DFT results

Within TASK on r2SCAN+rVV10 geometries, a capacitor at V = 0 (film: wurtzite AlN (0001), both electrodes: IrO2 (100) with O termination) (rutile IrO2 strained onto a monodomain film 8 cation planes thick) (remark: the same calculation in r2SCAN+rVV10 missed its lab check; an electrode reconstructed; an interface reacted; includes any change in the interface's bonding) is found to have a ferroelectric modulation of the electron barrier height (polarisation away from minus towards the electrode) of 0.29 eV.
the reaction Sc(acac)3* → Sc(acac)2* + acac* on Sc/Si-terminated ScSi(010) (axes c < a < b) (acac: acetylacetonate) was studied in RPBE//rev-vdW-DF2 (remark: the program warned about an electronic state), where its transition-state energy relative to the adsorbed reactant equals 0.71 eV and its transition-state level on the energy profile, with the gas-phase reactant as zero equals -1.49 eV.
Within transition-state theory with Eckart tunneling on PBE0-D3(BJ)//ωB97X-D3(BJ), the gas-phase silylation Rh(hfac)(CO)2 + Si2H6 → Rh(SiH3)(CO)2 + SiH3OC(CF3)(CHC(CF3)(O)) (hfac: hexafluoroacetylacetonate) (remark: not checked against measurements) is found to have a log10 of the high-pressure-limit rate constant (cm³ molecule⁻¹ s⁻¹) at 100 °C of -28.1, a log10 of the high-pressure-limit rate constant (cm³ molecule⁻¹ s⁻¹) at 200 °C of -25.3, a log10 of the high-pressure-limit rate constant (cm³ molecule⁻¹ s⁻¹) at 300 °C of -23.4 and a log10 of the high-pressure-limit rate constant (cm³ molecule⁻¹ s⁻¹) at 400 °C of -22.1.
Within scalar-relativistic r2SCAN, an isolated neutral Ti–Ga atom pair (energetically most favorable electronic state identified) is found to have a HOMO eigenvalue at an interatomic distance of 1.2 Å of -3.72 eV, a HOMO eigenvalue at an interatomic distance of 1.3 Å of -3.46 eV, a HOMO eigenvalue at an interatomic distance of 1.4 Å of -3.15 eV, a HOMO eigenvalue at an interatomic distance of 1.5 Å of -2.95 eV, a HOMO eigenvalue at an interatomic distance of 1.6 Å of -3.89 eV and a HOMO eigenvalue at an interatomic distance of 1.8 Å of -4.04 eV.
The reaction N-H* + RuCp2 → N-Ru(C5H5)* + CpH (RuCp2 = bis(cyclopentadienyl)ruthenium) on β-Si3N4(0001) slab carrying 6.0 OH and 6.0 NH surface groups per nm² (1.50 nm² surface unit cell) was studied in HSE06-D3(BJ)//r2SCAN+rVV10 (remark: not checked against measurements; a structure isn't fully relaxed; the slab has a lower form), where its reaction energy from the separated reactants to the adsorbed products equals 1.78 eV, its ΔE_r for non-interacting reactants going to non-interacting products equals 2.16 eV and its E_des of the gaseous product equals 0.38 eV.
Within HSE06, Cl on O's site in ZrO2 [Pca21] (on the 4a site with 3 Zr + 1 O neighbours at a mean 2.23 Å) (remark: the carriers may be the host's own; may be too deep; a charge may not be stable; this method missed its lab check on levels) is found to have a zero-phonon energy for hole capture at a centre of charge 0 of 4.97 eV, a reorganization energy for hole capture by the q = 0 defect of 0.78 eV, an average phonon energy for hole capture in charge state 0 of 68 meV, a lower-bound estimate of the Huang–Rhys parameter S for hole trapping in charge state 0 of 11.5, a ΔE_b (classical, nonradiative hole capture, q = 0) of 5.58 eV and a vertical emission energy for radiative hole capture by the 0 state of 4.18 eV.
Within HSE06 on r2SCAN geometries, an In atom (with a share of the trapped electrons; neighbours O at 2.19, 2.20, 2.25, 2.27 and 2.29 Å; nearest metal In at 3.04 Å; 1.97 Å from the defect) at an O vacancy (charge 0; the missing O was bonded to 3 In; nearest metals In at 1.7 Å, In at 2.0 Å, In at 2.1 Å, In at 3.7 Å and In at 3.7 Å) in amorphous oxide of In and Ga in the atomic ratio 3:1 (remark: such values missed their lab check, which had only other elements; a learned potential made the glass; the structure isn't a minimum in HSE06; it may ionize in a larger cell) is found to have a ¹¹⁵In nuclear quadrupole coupling constant (C_Q) of 121 MHz and a quadrupolar asymmetry parameter η_Q of 0.72.
the gas-phase reaction MoF2Cl3 → MoFCl3 + F was studied in ωB97M(2)//PBE0-D3(BJ), where its bond dissociation enthalpy (BDE) at 298 K equals 346.6 kJ mol⁻¹.
Within PBE0-D3(BJ)//ωB97X-D3(BJ), the gas-phase DEA channel CHF=CF + e⁻ → CHFC⁻ + F (parent molecule: 1,2-difluorovinyl radical) (remark: not checked against measurements) is found to have a reaction threshold energy from thermochemistry at 0 K of 2.76 eV.
Within r²SCAN, amorphous TaN with one added W atom (largest interstitial voids as initial sites, relaxed, arithmetic mean over sites) (remark: a learned potential made the glass) is found to have a net Bader charge on W at the saddle point of the lowest-barrier jump of 1.08 e, a Bader volume of W at the transition state of the easiest hop of 15.0 Å3, an on-site magnetic moment of tungsten at the saddle point of the lowest-activation-energy hop of 0.1 μ_B and a nearest-neighbor distance of W at the saddle point of the lowest-barrier hop of 2.04 Å.
a Si dangling bond (backed by two Si and one O) near the interface of SiO2 on Si(001) (model 3) (0.7 Å into the Si from interface 2, total charge 0, reaction: Si• + HF → Si-F + H) was studied in r2SCAN+rVV10 (remark: one path at one site in one model; the released atom ends up bonded, not free; not checked against measurements), where its total-energy change from initial to final state equals -0.93 eV.
N on C's site next to interstitial H in 3C-SiC [F-43m] (in its lowest form at each charge) was studied in r²SCAN (remark: not checked against measurements), where its relaxation volume ΔV_rel of the 0 charge state equals -0.4 Å3, its lowest (most negative or least positive) strain derivative of the formation energy among defect orientations, (001) biaxial tension, q = 0 equals 4 meV/%, its (dE_f/dε_∥)_max over orientations, (001) biaxial strain, tension positive, q = 0 equals 15 meV/%, its strain derivative of the defect formation energy for uniaxial stress along [110] (tensile strain positive), charge state 0, minimum over defect orientations equals -6 meV/% and its rate of change of the formation energy with uniaxial-stress tensile strain along [110], q = 0, highest value over orientations equals 22 meV/%.
An O atom (bonded to 1 In and 2 Ga; 3.58 Å from the defect) at an O vacancy (charge 0; the missing O was bonded to 1 In and 2 Ga; nearest metals Ga at 1.7 Å, In at 1.9 Å, Ga at 2.4 Å, In at 3.3 Å and Ga at 3.4 Å) in a-InGaZnO4 model prepared by cooling at 3 K/ps was studied in LAK on r2SCAN geometries (remark: such values missed their lab check; a learned potential made the glass), where its ¹⁷O QCC (C_Q) equals 4.08 MHz.
Si-terminated IrSi(011) with one Ir atom 0.6 Å below the surface replaced by S (lattice parameters b < a < c, S moves off the lattice site on relaxation) was studied in r2SCAN+rVV10 on rescaled rev-vdW-DF2 geometries (remark: the same calculation in rev-vdW-DF2 missed its lab check on pure metals; reference state: a whole plane shifted sideways, so it may depend on the slab's size), where its E_seg (vs. equivalent site 3.5 Å deep, negative when this site is preferred) equals -1.98 eV.
Within r2SCAN+rVV10, polar o-phase (Pca21) Hf0.5Zr0.5O2 containing uncompensated O vacancies at a site concentration of 1.56% ((111) film, ε_xx = ε_yy = -2%, single SQS cell (Hf16Zr16O63)) is found to have a Born effective charge Z* of Hf (average) of 5.29 e, a Born effective charge Z* of Zr (average) of 5.21 e and a Born effective charge Z* of O (average) of -2.67 e.
Within r2SCAN+rVV10//rev-vdW-DF2, HCO on W(110) (remark: the same calculation in rev-vdW-DF2 missed its lab check) is found to have a formation energy relative to CH4(g), H2O(g) and H2(g) of -0.03 eV.
an extra Na atom in amorphous MgAl2O4 (charge +1, mean over cells' lowest sites) was studied in r²SCAN (remark: this method missed its lab check; a learned potential made the glass), where its shortest Na–X distance (X = any atom) equals 2.25 Å.
Within r2SCAN+rVV10, the etch step (*O)3Si(OH) + HF(g) + HF(g) → (*O)2SiF(OH) + *OH + HF(g) (HF breaking the Si-O back bond, with a second HF as the proton's relay) on amorphous SiO2 slab with an areal density of 4.1 OH per nm² (four-coordinate silicon site, initial bond distances to oxygen 1.60, 1.63, 1.64 and 1.64 Å, 1.45 nm² cell) (remark: one patch of a glass that a learned potential made; one site of one small amorphous model; the surface is metastable, as it has a lower form) is found to have a r(Si-F) at the TS, bond formed of 2.05 Å, a r(F-H) at the TS, bond formed of 1.07 Å, a r(O-H) at the TS, bond formed of 1.07 Å, a r‡(F-H), shorter of two cleaved bonds of 1.24 Å, a F-H interatomic distance at the saddle point, longer of two bonds the reaction breaks of 1.34 Å and an interatomic Si-O distance in the activated complex (bond cleaved by the reaction) of 1.78 Å.
Within r2SCAN+rVV10, the reaction O(surface) + F2(g) → 2 F(surface) + 1/2 O2(g) on amorphous Al2O3 with F (rearranged, 3.6 O replaced per nm², 2 F added per O removed) (surface unit cell of 1.11 nm²) (remark: not checked against measurements; a rebuilt layer, which a real surface needn't reach; one patch of a glass that a learned potential made) is found to have an average reaction energy from zero to this coverage of -4.75 eV.
Within PBEsol on r2SCAN+rVV10 geometries, a wurtzite-structured Al0.67Sc0.33N(0001) thin film with nitrogen-terminated WN(0001) top and bottom electrodes shorted together (8 cation layers, cation-ordered alloy with the minority species in zigzag chains, NiAs-structured WN strained into lattice match with the film, sharp-interface monodomain model) (remark: not checked against measurements; an electrode reconstructed; a band edge is near the Fermi level in r2SCAN+rVV10, so carriers may spill into the film) is found to have an out-of-plane electric field in the film (negative when opposite to the polarization) of 2.1 MV/cm.
WOCl4 adsorbed on silicon (100)-(2×1) with one OH and one H on every dimer, the OH groups lined up on the same side of the row (molecular adsorption, coverage 0.85 nm⁻²) was studied in rev-vdW-DF2//r2SCAN+rVV10 (remark: not checked against measurements; the gap nearly closes, so it's sensitive to the cell and method), where its energy of adsorption, negative when adsorption is favorable equals -1.11 eV.
gaseous GeMe3(hfac) (hfac: hexafluoroacetylacetonato) was studied in PBE0-D3(BJ), where its closest Ge-C separation between the central atom and its ligands equals 1.926 Å, its maximum Ge-C distance between the central atom and its ligands equals 1.937 Å, its closest Ge-O separation between the central atom and its ligands equals 1.869 Å, its maximum Ge-O distance between the central atom and its ligands equals 3.015 Å, its intrinsic atomic orbital charge on the central Ge equals 1.22 e and its q_Bader(Ge), central atom equals 1.80 e.
Si-H bond cleavage in Si(SiH3)3-H (Si cluster model) by aqueous HCl (adduct-free direct pathway, 1 M etchant as a preformed complex, 3 added explicit waters) was studied in ωB97M-V/SMD//B3LYP-D4 (remark: this method missed its lab check), where its Gibbs free energy barrier at 25 °C (largest rise from the reactants or any preceding minimum) equals 101.6 kJ mol⁻¹ and its log10 of the per-bond transition state theory rate in s⁻¹ at 25 °C with 1 M preformed etchant complex equals -5.0.
a shorted capacitor of tetragonal (P4mm) PbTiO3 (001) between Rh(001) electrodes (17 cation planes thick, ending in PbO, fcc Rh strained to fit the film, abrupt single-domain model) was studied in LDA on r2SCAN+rVV10 geometries (remark: the same calculation in HSE06 missed its lab check), where its electron Schottky barrier height with polarization pointing away from the interface equals 0.81 eV, its electron barrier height for polarization directed toward the interface equals 0.57 eV, its hole Schottky barrier height with polarization pointing away from the interface equals 0.84 eV and its depth of the valence-band maximum below the electrode Fermi level (P toward the interface) equals 1.07 eV.